With r2SCAN meta-GGA, we obtain for a (010) slab of orthorhombic Au2ZnAl2 (space group Pmmn, No. 59) (t_film = 6.5 Å) a mean distance to the nearest neighbour of 2.574 Å, a distance between the film's outermost nuclei of 4.949 Å and a shortest distance between two atoms of 2.527 Å. Calculations on the (100) surface of CeCoGe3 (space group I4mm) (6.4 Å film) with DFT (PBEsol) yield a mean distance to the nearest neighbour of 2.429 Å, a distance between the film's outermost nuclei of 4.475 Å and a shortest distance between two atoms of 2.214 Å. Calculations on a (100) slab of monoclinic CsCaMnCl6 (space group C2, No. 5) (t_film = 6.9 Å) with HSE06 hybrid DFT yield a mean distance to the nearest neighbour of 2.462 Å, a distance between the film's outermost nuclei of 6.504 Å and a shortest distance between two atoms of 2.215 Å. Calculations on a (100) slab of tetragonal AgAl3 (space group P4/nmm, No. 129) (t_film = 10.1 Å) with r2SCAN meta-GGA yield a mean distance to the nearest neighbour of 2.759 Å, a distance between the film's outermost nuclei of 8.573 Å and a shortest distance between two atoms of 2.723 Å. Calculations on a (10-11) slab of hexagonal Mn3Ge (space group P6_3/mmc, No. 194) (t_film = 9.0 Å) with DFT (PBEsol) (remark: doubtful) yield a mean distance to the nearest neighbour of 2.417 Å, a distance between the film's outermost nuclei of 8.172 Å and a shortest distance between two atoms of 2.347 Å. With r2SCAN meta-GGA, we obtain for a (110) slab of tetragonal Zr2Pt2AlBi (space group I-42d, No. 122) (t_film = 6.7 Å) a mean distance to the nearest neighbour of 2.623 Å, a distance between the film's outermost nuclei of 5.072 Å and a shortest distance between two atoms of 2.508 Å. With r2SCAN meta-GGA, we obtain for a (10-10) slab of rhombohedral BaPd2Ga (space group R-3m, No. 166) (t_film = 7.6 Å) a mean distance to the nearest neighbour of 2.668 Å, a distance between the film's outermost nuclei of 6.205 Å and a shortest distance between two atoms of 2.437 Å. With r2SCAN meta-GGA, we obtain for the (10-11) surface of Mg8Ag6Sn (space group R-3) (12.8 Å film) a mean distance to the nearest neighbour of 2.758 Å, a distance between the film's outermost nuclei of 11.28 Å and a shortest distance between two atoms of 2.706 Å. Calculations on a (100) slab of tetragonal UIrSi3 (space group I4mm, No. 107) (t_film = 8.2 Å) with DFT (PBEsol) yield a mean distance to the nearest neighbour of 2.461 Å, a distance between the film's outermost nuclei of 6.499 Å and a shortest distance between two atoms of 2.280 Å. With r2SCAN meta-GGA, we obtain for a (100) slab of orthorhombic YbMgGe (space group Pnma, No. 62) (t_film = 10.8 Å) a mean distance to the nearest neighbour of 2.831 Å, a distance between the film's outermost nuclei of 10.21 Å and a shortest distance between two atoms of 2.687 Å. Calculations on the (110) surface of pyrite-type PbO2 (space group Pa-3) (5.7 Å film) with DFT (PBEsol) yield a mean distance to the nearest neighbour of 2.128 Å, a distance between the film's outermost nuclei of 4.407 Å and a shortest distance between two atoms of 2.103 Å. With r2SCAN meta-GGA, we obtain for the (110) surface of Pd2AuCu3 (space group P4/mmm) (4.3 Å film) a mean distance to the nearest neighbour of 2.535 Å, a distance between the film's outermost nuclei of 2.507 Å and a shortest distance between two atoms of 2.521 Å.